Within GGA-PBEsol, La2Bi2In2O (I4/mmm) (remark: without LO-TO splitting) is found to have a highest Γ-point phonon frequency of 360 cm^-1.
Within r2SCAN meta-GGA, Mn2GeSe4 (I-42m, No. 121) (remark: doubtful: it relaxed to a cell whose proportions differ from the given one's by over 8%; without LO-TO splitting) is found to have a highest Γ-point phonon frequency of 272 cm^-1.
Within r2SCAN meta-GGA, Zn3HgSe4 (I-42m, No. 121) (remark: without LO-TO splitting) is found to have a highest Γ-point phonon frequency of 226 cm^-1.
NiLiAs (F-43m) was studied in GGA-PBEsol (remark: without LO-TO splitting), where its highest Γ-point phonon frequency equals 400 cm^-1.
Pt5ZnSi (P4/mmm) was studied in SG4 (remark: without LO-TO splitting), where its highest Γ-point phonon frequency equals 391 cm^-1.
Ru2CaBaO6 (P3m1, No. 156) was studied in SevenNet-0 (machine-learned potential) (remark: without LO-TO splitting), where its highest Γ-point phonon frequency equals 653 cm^-1.
Al2PdIr2FeTi2 (P-4m2, No. 115) was studied in r2SCAN meta-GGA (remark: without LO-TO splitting), where its highest Γ-point phonon frequency equals 356 cm^-1.
Within PET-OMat-S (machine-learned potential), Ru3WV2Si3 (Amm2, No. 38) (remark: without LO-TO splitting) is found to have a highest Γ-point phonon frequency of 459 cm^-1.
Within MACE-MPA-0 (machine-learned potential), Ta2Hf2C3 (C2/m, No. 12) (remark: without LO-TO splitting) is found to have a highest Γ-point phonon frequency of 653 cm^-1.
Within r2SCAN meta-GGA, Hg7O3Cl2 (Pbcm, No. 57) (remark: without LO-TO splitting) is found to have a highest Γ-point phonon frequency of 563 cm^-1.
C22H18Cl2N2Pd (P-1, No. 2) (at a pressure of 6 GPa) was studied in r2SCAN+D3(BJ) (remark: without LO-TO splitting), where its highest Γ-point phonon frequency equals 3259 cm^-1.
Within EAM (force field), Ta5WMo6 (Immm) (remark: without LO-TO splitting) is found to have a highest Γ-point phonon frequency of 238 cm^-1.
InSr2 (P-62m, No. 189) was studied in HSE12 (remark: without LO-TO splitting), where its highest Γ-point phonon frequency equals 121 cm^-1.
Be2Ge2P3As (C2) was studied in PET-MAD-S 1.6 (machine-learned potential) (remark: without LO-TO splitting), where its highest Γ-point phonon frequency equals 585 cm^-1.
Ir2Ti3Ta3 (R32, No. 155) was studied in MACE-MPA-0 (machine-learned potential) (remark: without LO-TO splitting), where its highest Γ-point phonon frequency equals 267 cm^-1.
Pt5Si3 (Pbam) was studied in PET-OMAD-S (machine-learned potential) (remark: without LO-TO splitting), where its highest Γ-point phonon frequency equals 449 cm^-1.
Within MACE-MPA-0 (machine-learned potential), InTi4As3 (P6_3/mmc, No. 194) (remark: without LO-TO splitting) is found to have a highest Γ-point phonon frequency of 256 cm^-1.
Ni3Pt4Mo (I4/mmm, No. 139) was studied in EAM (force field) (remark: without LO-TO splitting), where its highest Γ-point phonon frequency equals 230 cm^-1.
Within EAM (force field), Al5Ni4Co (P3m1, No. 156) (remark: doubtful: it relaxed to a cell whose proportions differ from the given one's by over 8%; without LO-TO splitting) is found to have a highest Γ-point phonon frequency of 309 cm^-1.
AgY (Cmcm, No. 63) was studied in HSE06 hybrid DFT (remark: without LO-TO splitting), where its highest Γ-point phonon frequency equals 144 cm^-1.
TaCu3S3Te (R3m, No. 160) was studied in GGA-PBEsol (remark: without LO-TO splitting), where its highest Γ-point phonon frequency equals 409 cm^-1.
Y5SeP4 (R-3m) was studied in PET-MAD-S 1.6 (machine-learned potential) (remark: without LO-TO splitting), where its highest Γ-point phonon frequency equals 295 cm^-1.
TaPd5Zn4 (P4/mmm) was studied in MACE-MPA-0 (machine-learned potential) (remark: without LO-TO splitting), where its highest Γ-point phonon frequency equals 184 cm^-1.
Ge4S3Te (Amm2, No. 38) was studied in PET-MAD-S 1.6 (machine-learned potential) (remark: without LO-TO splitting), where its highest Γ-point phonon frequency equals 265 cm^-1.